Simulation summary

(010)-oriented orthorhombic La5CoAu2 surface (No. 55), 6.2 Å slab; r²SCAN; surface energy 0.9 J/m²
half-Heusler TiRhSb (F-43m), (110) surface, 8.6 Å film; r2SCAN+D3(BJ)-ATM; surface energy 1.9 J/m²
Y3NiZn2Al3 (P-62m), (10-10) surface, 18.0 Å film; HISS (remark: doubtful: it includes the strain energy of another functional's geometry); surface energy 1.4 J/m²
(010)-oriented orthorhombic Ga2AlPAs2 surface (No. 44), 7.9 Å slab; vdW-DF2 (remark: doubtful: it includes the strain energy of another functional's geometry); surface energy 0.7 J/m²
(100)-oriented tetragonal BaAu2InSn surface (No. 119), 6.9 Å slab; HSEsol (remark: doubtful: it includes the strain energy of another functional's geometry); surface energy 0.8 J/m²
K2AgAuTe2 (P-6m2), (11-20) surface, 7.0 Å film; r²SCAN; surface energy 0.3 J/m²
(001)-oriented orthorhombic SrCaInN surface (No. 63), 9.9 Å slab; PET-MAD-S 1.6 (machine-learned potential); surface energy 0.7 J/m²
AuZn5 (P-62m), (10-10) surface, 4.1 Å film; PBEsol; surface energy 1.1 J/m²
(100)-oriented tetragonal Ti2RhSi2 surface (No. 127), 9.1 Å slab; optB86b-vdW (remark: doubtful: it includes the strain energy of another functional's geometry); surface energy 2.5 J/m²
Ti3GaN (P4/mbm), (101) surface, 13.5 Å film; optPBE-vdW (remark: doubtful: it includes the strain energy of another functional's geometry); surface energy 2.3 J/m²
(100)-oriented orthorhombic HfPdGa2 surface (No. 62), 13.0 Å slab; PBEsol; surface energy 2.0 J/m²
(010)-oriented orthorhombic Sr2IrAuIn4 surface (No. 38), 9.0 Å slab; HSE06 (remark: doubtful: it includes the strain energy of another functional's geometry); surface energy 0.9 J/m²